Simulation summary

Q: What does r2SCAN give for an In atom (with a share of the trapped electrons; neighbours O at 2.13, 2.15, 2.18 and 2.59 Å; nearest metal In at 2.91 Å; 4.44 Å from the defect) at interstitial H (charge -1; as a hydroxyl; nearest metals Ga at 2.4 Å, In at 2.4 Å, Zn at 2.6 Å, In at 2.8 Å and In at 3.1 Å) in amorphous In-Ga-Zn oxide (In:Ga:Zn = 10:1:1) (remark: such values missed their lab check, which had only other elements; a learned potential made the glass; metals trap two of the electrons, and in HSE06 such forms are almost never as stable as charge +1; includes a lasting rearrangement of the glass)?
A: The quadrupole coupling constant C_Q of ¹¹⁵In is -247 MHz and the asymmetry parameter of the nuclear quadrupole interaction is 0.36.